Simulation summary

Q: What does r2SCAN give for an extra He atom in amorphous Ti35Al15N50 (mean over cells) (remark: not checked against measurements; the glass itself settled at a site, which makes this unsure; a most stable site has a host atom moved to another place, and a lower one may have been missed; a learned potential made the glass)?
A: The zero-point correction to the solution energy at the most stable site (from He gas) is 0.07 eV.

Task: estimate the r2SCAN result for one additional O atom incorporated in an amorphous TiB2 matrix (average over simulation cells) (remark: not checked against measurements; the glass itself settled at a site, which makes this unsure; a most stable site has a host atom moved to another place, and a lower one may have been missed; a learned potential made the glass).
Answer: zero-point correction to the solution energy at the most stable site (from triplet O2 gas) 0.05 eV